Simulation summary

HSE06 hybrid DFT run on Cs4Sr4P2BiAs (I4mm, no. 107) (remark: doubtful: it includes the strain energy of another functional's geometry) finished: Cs2Sr2PAs–Cs2Sr2PBi mixing energy (P4mm endmembers as reference) = 2.202 meV/atom